| Crystal | Space group | System | Functional | Remark | Result |
|---|---|---|---|---|---|
| CsRbAs3 | Fmmm | - | TASK | - | mh* (harmonic average over directions) 0.824 m_e |
| CaPb4S5 | Immm | - | WC | - | mh* (harmonic average over directions) 0.219 m_e |
| Pb4Mg2Ge2SeS7 | Fmm2 | - | DFT (r2SCAN) | doubtful | mh* (harmonic average over directions) 0.212 m_e |
| KHfO3 | C2/m | - | DFT-PBEsol | doubtful | mh* (harmonic average over directions) 3.033 m_e |
| AsNbO4 | P-1 | 2D sheet, 1-layer slab | DFT (LDA) | - | mh* (harmonic average over directions) 1.701 m_e |
| Zr2Au2AlGa | P-4m2 | - | DFT (LDA) | - | mh* (harmonic average over directions) 0.271 m_e |
| Ga2TeS | C2/m | 2D sheet, 2 ML | PBEsol+D3(BJ) | - | mh* (harmonic average over directions) 2.306 m_e |
| NaLiMnI4 | I-4 | - | hybrid DFT (HSE06) | - | mh* (harmonic average over directions) 1.102 m_e; Voigt–Reuss–Hill shear modulus 2.54 GPa; polycrystalline Young's modulus (Hill) 6.77 GPa; elastic stiffness constant C11 9.06 GPa; elastic stiffness constant C12 4.54 GPa; elastic stiffness constant C13 6.01 GPa |